Computed values

Calculations on Ag3Pd [Pm-3m] with EAM (force field) yield an incompressibility of 112 GPa.

With SevenNet-l3i5 (machine-learned potential), we obtain for GeSi₂C₂Sn [P3m1, no. 156] an incompressibility of 123 GPa.

Calculations on BiSbSeTe₂ [R3m, no. 160] with PET-OMat-S+D3(BJ) (machine-learned potential) yield an incompressibility of 44 GPa.

Calculations on Nb₂O₅ [Pbam, no. 55] with MACE-MPA-0 (machine-learned potential) yield an incompressibility of 37 GPa.

With SevenNet-0+D3(BJ) (machine-learned potential), we obtain for In₄Al₂N₄AsP [Cm, no. 8] an incompressibility of 87 GPa.

Calculations on Mg₂ZnCl₆ [C2/m, no. 12] with PET-OMat-S+D3(BJ) (machine-learned potential) yield an incompressibility of 26 GPa.

With PBEsol, we obtain for Pb₆S₅Se [P-3m1, no. 164] an incompressibility of 59 GPa.

With MACE-MPA-0 (machine-learned potential), we obtain for ZrTiFe₂H₂ [Amm2, no. 38] an incompressibility of 151 GPa.

With MACE-MPA-0 (machine-learned potential), we obtain for YScB₄ [Immm, no. 71] an incompressibility of 183 GPa.

With LDA, we obtain for Zn₅Se₄Te [R3m, no. 160] an incompressibility of 67 GPa.

Calculations on Si₃GeSn₂ [Imm2, no. 44] with MACE-MPA-0 (machine-learned potential) yield an incompressibility of 64 GPa.

With PBE, we obtain for TiNbN₂ [Pmm2, no. 25] an incompressibility of 278 GPa.